Computed values

When HfZrO4 in #65 is calculated with DFT (r2SCAN), the computed energy band gap is 4.3 eV.

We ran hybrid DFT (HSE06) on the (001) surface of Na2CuInP2 in P-4m2 (21.3 Å film) and found that its computed direct gap Eg,dir is 0.798 eV.